DFT results

Q: What does r²SCAN give for Mg<sub>3</sub>Ni<sub>2</sub> [R-3]?
A: The interband ε2 (3 eV) is 14 and the interband ε2 (5 eV) is 2.9.

Task: estimate the r²SCAN result for Ca<sub>2</sub>Ga<sub>2</sub>Ge [C2/m].
Answer: interband ε2 (0.5 eV) 32, interband ε2 (0.75 eV) 25, interband ε2 (1 eV) 27, interband ε2 (1.25 eV) 27, interband ε2 (1.5 eV) 25 and interband ε2 (2 eV) 23